Calculated properties

formula & symmetry & system & theory & remark & result & experiment \\
\hline
trigonal MoWS₂Se₂ & P3̄m1 & +0.5% [11̄00] uniaxial strain & r²SCAN+D3(BJ) & doubtful & electron effective mass m* 0.70 m₀ & - \\
rhombohedral NbTa₄C₅ & R3̄m & (0001) in-plane biaxial strain of -1.5%, no out-of-plane cell relaxation & PBE & - & theoretical E_gap 0.00 eV & - \\
tetragonal PdIr₂ & I4/mmm & (001)-plane biaxial strain: +0.8% & PBEsol & - & strain along the (001) plane normal -0.865 % & - \\
TaNbW2S8 & P1 & - & r2SCAN & doubtful: the average over energy may be far from the value at the Fermi level itself, and can even change the other way & DOS near E_F (about ±0.4 eV) 0.373 states/eV per atom & - \\
rhombohedral CuCNTe & R3m & - & MACE-MPA-0 (machine-learned potential) & - & stiffness matrix element C44 9.33 GPa; ν_H 0.364; speed of sound (longitudinal, polycrystalline) 3.805 km/s; transverse elastic wave velocity in the polycrystal 1.758 km/s; Debye temperature derived from elastic moduli 204.7 K & - \\
InGaAs2 & P-4m2 & on the lattice of InGaP2 & PBE+D3(BJ) & - & theoretical direct band gap 0.524 eV & Ga0.5In0.5As (alloy, F-43m): band gap 0.72 eV (polycrystal, 300 K, direct, n = 5e16 to 2.5e18 cm-3, photoconductivity) \\
tetragonal Ru₂BiNaO₆ & P4/mmm & - & PBE & - & DOS near E_F (about ±0.2 eV) 0.563 states/eV per atom & - \\
Al2PAs & Pmn21 & - & PET-OMat-S (machine-learned potential) & - & average volume per atom 22.1 Å³ per atom & - \\
cubic CdO & F4̄3m & (001)-plane biaxial strain: -0.75% & LDA & - & theoretical E_gap 0.00 eV & unstrained CdO (Fm-3m): optical gap 2.5 eV (direct) \\
trigonal SnZnCu₂O₄ & P3̄m1 & - & AM05 & - & magnetization M 0.00 μ_B/atom & - \\
tetragonal Hg₃SSe₂ & I4̄m2 & - & PBEsol & - & minimum optical phonon frequency ω_min at the Γ point (imaginary modes negative) 19.77 cm^-1 & - \\
monoclinic NiPd₃Co₂Fe₂ & P2/m & - & PBE & - & theoretical E_gap 0.00 eV & - \\